DFT results

TASK on r2SCAN geometries predicts that P-doped 3C-SiC (F-43m, 4.5×10²⁰ cm⁻³, 0.926% of C sites substituted) (non-SOC calculation, ordered array of neutral impurities, host at its undoped r2SCAN lattice constants) (remark: not checked against measurements) has a dopant-induced shift of the lowest CBM sublevel of -0.120 eV, a fraction of conduction-band-edge spectral weight in the lowest of the split levels of 33 %, a shift of the second-lowest split CBM level upon doping of -0.018 eV and a fraction of conduction-band-edge spectral weight in the second lowest of the split levels of 67 %.
r2SCAN with HSE06 band edges gives a Mo atom occupying a Nb lattice site (MoNb) in rhombohedral NbLiO₃ (space group R3c, rhombohedral) a max. stable charge state q of 1 e and a lower limit of the stable charge states of -2 e.
B3LYP-D4/C-PCM predicts that the first transition state in the aqueous cleavage of the Si-N bond of Si(CH3)(OH)2-NHSiH3 (a cluster model of SiCN) by F⁻ (3 further explicit waters, etchant at 1 mol/L, associative path; at this point: Si-F forms) has an interatomic distance r(Si-N) for the bond to the departing group of 1.751 Å, an absolute value of the imaginary frequency of 125 1/cm, an internuclear distance of the nascent Si–F bond of 2.212 Å and an angle between the incoming and leaving groups at the reaction center of 82 deg.
r2SCAN with semicore states gives an O atom (bonded to 3 In and 1 Zn at 2.10 to 2.28 Å) (the lower in coupling of 2 such) in amorphous In-Zn-O with In:Zn = 1:1 (sample 1, generated by quenching, no defect introduced) (remark: such values missed their lab check; a learned potential made the glass; the sign means little, as η is near 1) a ¹⁷O quadrupole coupling C_Q (eQV_zz/h) of -2.19 MHz.
a collision-limit estimate on PBE0-D3(BJ) predicts that the gas-phase reaction Si(NH2)4 → Si(NH2)3 + NH2 (remark: not checked against measurements) has a log10 of the upper-bound first-order rate constant (s⁻¹) in the high-pressure limit at 200 °C of -30.3, a log10 of the upper-bound first-order rate constant (s⁻¹) in the high-pressure limit at 300 °C of -21.6 and a log10 of the upper-bound first-order rate constant (s⁻¹) in the high-pressure limit at 400 °C of -15.5.
r2SCAN-D4//ωB97X-D3(BJ) gives the gas-phase dissociative ionization e⁻ + ZnCl(StBu) → Zn(StBu)⁺ + Cl + 2 e⁻ (remark: not checked against measurements) a thermochemical reaction threshold ΔE(0 K) of 12.07 eV.
r2SCAN+rVV10 predicts that the reaction SiH4(g) + NH2* → NH(SiH3)* + H2(g) (exchange with a surface group; the molecule's Si atom gives one of its own H atoms to the leaving group, and takes the surface's) at a surface Al atom on otherwise H-covered AlN(0001) (H on three top atoms in four, a neighbouring Al bears H, 1.00 nm² cell) (remark: not checked against measurements; the surface rearranged as it relaxed) has an energy of reaction between isolated reactants and isolated products of -0.47 eV.
r²SCAN predicts that migration of the H interstitial in orthorhombic NiSi (space group Pnma, orthorhombic) (remark: not checked against measurements) has an activation barrier for 3D migration neglecting zero-point vibrational energy of 0.49 eV and a ZPE-corrected migration barrier for 3D diffusion of 0.48 eV.